* Hf2TiO6 (I4/mmm), at 4 GPa: r2SCAN meta-GGA lattice constant a 3.494 Å, lattice constant c 14.82 Å, density 9.194 g/cm³, mean distance to the nearest neighbour 2.131 Å, mean distance from the Ti site to its 8 nearest neighbours 2.113 Å
* Ba3HfSn2O9 (P4/mmm): mBJ calculated smallest direct gap 3.428 eV